{"formula": "Ba2 Mg1 O6 Se1", "sg": "Fm-3m, #225", "case": "+2.4% biaxial strain in the (001) plane", "xc": "GGA-PBEsol", "volume [Å³/atom]": 13}
{"formula": "Pb2 Ta1", "sg": "Fddd, #70", "case": "+1% uniaxial strain along [010]", "xc": "GGA-PBEsol", "volume [Å³/atom]": 24}
{"formula": "VPdS2", "sg": "P-6m2", "xc": "r²SCAN+rVV10", "volume [Å³/atom]": 16}
{"formula": "Au2 In1 La4 Rh1", "sg": "R-3m, #166", "xc": "PET-MAD-S 1.6 (machine-learned potential)", "volume [Å³/atom]": 26}
{"formula": "Cd2 Mn2 S1 Se3", "sg": "P1, #1", "case": "+2.4% uniaxial strain along [001]", "xc": "GGA-PBEsol", "volume [Å³/atom]": 25}
{"formula": "La2Ni2O7", "sg": "Fd-3m", "xc": "LDA+U", "volume [Å³/atom]": 11}
{"formula": "As1 Cs1 Na2 Se4", "sg": "I-42m, #121", "xc": "GGA-PBEsol", "volume [Å³/atom]": 31}
{"formula": "O4 Pt1 Sn1", "sg": "P2/m, #10", "xc": "GGA-PBEsol", "volume [Å³/atom]": 11}